Calculated properties

Q: What does PBEsol + a Boltzmann size-effect model give for ZrAu3 (No. 59) (orientation-averaged, single crystal, fully diffuse surfaces, a < b) (remark: not checked against measurements; its bulk resistivity comes from a calculation that missed its lab check)?
A: The electrical resistivity at T = 295 K for a square cross-section interconnect line with 5 nm width is 60.1 uOhm cm, the electrical resistivity at T = 295 K for a square cross-section interconnect line with 10 nm width is 43.7 uOhm cm, the electrical resistivity at T = 295 K for a square cross-section interconnect line with 20 nm width is 35.7 uOhm cm and the electrical resistivity at T = 295 K for a square cross-section interconnect line with 50 nm width is 31.1 uOhm cm.

Task: estimate the LAK on r²SCAN geometries result for interstitial H (charge 0; as H on metal; nearest metals Zn at 2.0 Å, In at 2.2 Å, Zn at 2.6 Å, In at 2.8 Å and In at 3.1 Å) in In-Ga-Zn oxide (amorphous, 4:1:1 metal atomic ratio) (remark: not checked against measurements; a learned potential made the glass; the structure isn't a minimum in HSE06; this form is never the stable one in HSE06).
Answer: standard deviation of the full EPR spectrum due to In, Ga and H hyperfine splittings 35.4 mT, rms EPR linewidth ΔB_rms (whole pattern, In, Ga and H hyperfine structure, top-contributing nucleus left out) 20.5 mT and participation ratio P of the spin distribution (~170-atom cell, whole cell = 1) 0.030

Q: What does rev-vdW-DF2 give for an antiparallel bilayer of HfSe2 sliding from AbC AcB to AbC BaC stacking (under a vertical pressure of 8 GPa, sites lettered from the bottom, anions in capitals) (remark: not checked against measurements)?
A: The lattice constant (fixed at the monolayer value) is 3.734 Å, the shift in the vacuum electrostatic potential step, Δ(V_above − V_below) is -189.9 mV, the switchable 2D polarization (half the absolute change in out-of-plane dipole moment per unit area) is 0.841 pC/m, the second-order 2D elastic constant C11 of a single sheet is 72.4 N/m and the second-order 2D elastic constant C12 of a single sheet is 13.2 N/m.

Task: estimate the DFT-r2SCAN result for interstitial W in 4H-SiC (P63mc) (net spin 1 μB at charge +3 and 0 μB at charge +2) (remark: this method missed its lab check).
Answer: (+3/+2) defect level above the top of the valence band 0.24 eV and (+3/+2) defect level below the bottom of the conduction band 2.37 eV

Task: estimate the TASK on r²SCAN geometries result for bulk SnO2 (P42/mnm) in which Zr substitutes for 4.17 mol% of the Sn (dopant density 1.1×10²¹ cm⁻³) (periodically repeated neutral dopants, lattice constants fixed at the undoped r2SCAN values, no SOC) (remark: not checked against measurements).
Answer: zone-folding-corrected conduction-band group velocity relative to the undoped band's, at the Fermi level that one electron per dopant would give 0.96, unfolded conduction-band spectral weight at the Fermi level expected for one electron per dopant 95 %, projection of the conduction band onto Zr atoms at the Fermi energy for one electron per dopant atom 0.4 % and conduction-band character from the original atom on the dopant site before substitution, at the one-electron-per-dopant Fermi level 2.3 %

Task: estimate the r²SCAN+rVV10 result for the reaction 1/2 Br2(g) → Br(surface) on copper (111) surface, bare before adsorption, with 9.1 × 10¹⁴ Br atoms/cm² adsorbed (in-plane supercell area: 0.66 nm2) (remark: this method missed its lab check; a rebuilt layer, which a real surface needn't reach).
Answer: ΔE_r averaged over coverage from 0 to this value -1.59 eV and coverage-averaged reaction energy, 6.1 nm⁻² → this coverage -0.33 eV

Task: estimate the scalar-relativistic r²SCAN result for the carbon–osmium neutral-atom pair in isolation (in the lowest electronic state located).
Answer: energy of the HOMO with the atoms 0.2 Å apart -3.67 eV, energy of the HOMO with the atoms 0.25 Å apart -3.66 eV, energy of the HOMO with the atoms 0.3 Å apart -3.71 eV, energy of the HOMO with the atoms 0.35 Å apart -3.93 eV, energy of the HOMO with the atoms 0.4 Å apart -4.15 eV and energy of the HOMO with the atoms 0.45 Å apart -4.23 eV

Q: What does rev-vdW-DF2 give for AlClF2_ads → AlClF_ads + F_ads on aluminum-terminated Al3Ti(110) (remark: this method missed its lab check)?
A: The E_a from the adsorbed reactant is 0.65 eV and the TS energy vs. gas-phase reactant is -1.54 eV.

Task: estimate the DFT-r2SCAN result for S substituting for Co at the coincidence interface of B20 CoSi(001) with Ta-terminated WC-type TaN(0001) (area per solute 1.54 nm², supercell with 8:21 surface cells, rotation angle 0°, in-plane strains in TaN of -0.5% and -1.5%) (remark: not checked against measurements; an idealized interface, with no sites tried inside the TaN; the host has moments that may be an artifact; the interface was relaxed in a higher electronic state; the solute relaxes over 1 Å off that site).
Answer: ΔE_seg for the lowest-energy segregation site, bulk CoSi substitutional reference (negative = attractive) -3.48 eV

Q: What does PBEsol ΔSCF on r²SCAN geometries give for a P atom occupying a Ge lattice site (P(Ge)) in zinc-blende SiGe (No. 216) (an ordered alloy, charge +1, atom: Si with 1 P at 2.36 Å and 3 Ge at 2.42 Å, 2.4 Å from the defect) (remark: such values missed their lab check; one k-point can split like atoms by about 0.3 eV; the frozen core may make Si's shifts 10 to 20% too large; less sure, as charge may have moved towards the hole)?
A: The ΔE_B(Si 2p) relative to the perfect crystal is 0.72 eV.

Q: What does DFT-r2SCAN give for a Zn atom (bonded to 3 O and 1 H; to 4 O without the defect; 1.65 Å from the defect) at an O vacancy holding one H (charge -1; as H on metal; the missing O was bonded to 1 Ga and 2 Zn; nearest metals Zn at 2.0 Å, Zn at 2.0 Å, Ga at 2.1 Å, In at 2.6 Å and Ga at 3.3 Å) in In-Ga-Zn oxide (amorphous, 5:1:3 metal atomic ratio) (remark: such values missed their lab check; a learned potential made the glass; metals trap two of the electrons, and in HSE06 such forms are almost never as stable as charge +1)?
A: The ⁶⁷Zn NQCC (C_Q) is 19.0 MHz and the asymmetry parameter of the nuclear quadrupole interaction is 0.64.

Task: estimate the DFT-r2SCAN result for the bcc-Fe Σ25(534) STGB with tilt axis [11-2] (remark: not checked against measurements; r2SCAN probably overstates its magnetism).
Answer: work of separation from the relaxed surface energies of the pristine crystal 4.11 J m-2